Computed values

compound & case & functional & remark & result \\
\hline
C40 NbSi2(0001) / 7 atomic planes of N-terminated rock-salt TiN(111) / C40 NbSi2(0001) junction & stack listed bottom to top, 3:7:3 surface unit cells, maximum strain 3.3%, twist between close-packed rows of successive crystals 17° then 17° & r2SCAN meta-GGA & an idealized interface & net Bader charge of the lower NbSi$_{2}$ layer normalised by area 9.9 e/nm²; Q$_{Bader}$/A of the TiN -19.9 e/nm²; net charge per unit area of the upper NbSi$_{2}$ from Bader analysis 9.9 e/nm² \\
gas-phase reaction Ge(guan)2 → Ge(guan) + guan & guan: N,N'-diisopropyl-2-dimethylamidoguanidinato & ωB97M(2)//PBE0-D3(BJ) & not checked against measurements & bond dissociation enthalpy at 298 K 299.3 kJ/mol \\
gaseous BiF & - & ωB97M-V//PBE0-D3(BJ) & spin-orbit coupling is treated only roughly & spin multiplicity of the lowest-energy spin state 3 \\
wurtzite GaN & - & HSE06 hybrid DFT & - & N–Ga distance to the 3 nearest Ga neighbors 1.94 Å; spring constant along the N–Ga axis for each of the 3 nearest Ga atoms 8.1 eV/Å²; separation between nitrogen and its 4th closest neighboring gallium atom 1.95 Å; spring constant along the line from nitrogen to the 4th closest gallium atom 7.6 eV/Å² \\